crystal  symmetry  theory  result
Y8Si3SeS4  R-3m  DFT (r2SCAN)  Im ε$_{inter}$ at ħω = 3 eV 7.6; Im ε$_{inter}$ at ħω = 5 eV 6.2
BaCu$_{2}$Ge$_{2}$ (barium copper germanide)  I4/mmm, no. 139  DFT (r2SCAN)  Im ε$_{inter}$ at ħω = 3 eV 8.8; Im ε$_{inter}$ at ħω = 5 eV 7.4
Mn$_{3}$Co$_{4}$Ge (manganese cobalt germanide)  I4/mmm, no. 139  DFT (r2SCAN)  Im ε$_{inter}$ at ħω = 0.5 eV 71; Im ε$_{inter}$ at ħω = 0.75 eV 41; Im ε$_{inter}$ at ħω = 1 eV 24; Im ε$_{inter}$ at ħω = 1.25 eV 17; Im ε$_{inter}$ at ħω = 1.5 eV 12; Im ε$_{inter}$ at ħω = 2 eV 12
SrPd$_{3}$AuIn intermetallic  P$\bar{6}$m2, no. 187  DFT (r2SCAN)  Im ε$_{inter}$ at ħω = 0.5 eV 64; Im ε$_{inter}$ at ħω = 0.75 eV 22; Im ε$_{inter}$ at ħω = 1 eV 19; Im ε$_{inter}$ at ħω = 1.25 eV 23; Im ε$_{inter}$ at ħω = 1.5 eV 21; Im ε$_{inter}$ at ħω = 2 eV 15
Zr3N2  R-3m  DFT (r2SCAN)  Im ε$_{inter}$ at ħω = 3 eV 9.5; Im ε$_{inter}$ at ħω = 5 eV 5.8
Ti$_{2}$Cu$_{2}$Zn intermetallic  Cmmm, no. 65  DFT (r2SCAN)  Im ε$_{inter}$ at ħω = 0.5 eV 47; Im ε$_{inter}$ at ħω = 0.75 eV 44; Im ε$_{inter}$ at ħω = 1 eV 41; Im ε$_{inter}$ at ħω = 1.25 eV 32; Im ε$_{inter}$ at ħω = 1.5 eV 29; Im ε$_{inter}$ at ħω = 2 eV 19
La$_{2}$AuGaAl$_{6}$ intermetallic  P4mm, no. 99  DFT (r2SCAN)  Im ε$_{inter}$ at ħω = 3 eV 20; Im ε$_{inter}$ at ħω = 5 eV 7.2
Y$_{2}$MgRu$_{5}$B$_{2}$ (yttrium magnesium ruthenium boride)  P4/mbm, no. 127  DFT (r2SCAN)  Im ε$_{inter}$ at ħω = 0.5 eV 87; Im ε$_{inter}$ at ħω = 0.75 eV 68; Im ε$_{inter}$ at ħω = 1 eV 42; Im ε$_{inter}$ at ħω = 1.25 eV 24; Im ε$_{inter}$ at ħω = 1.5 eV 21; Im ε$_{inter}$ at ħω = 2 eV 13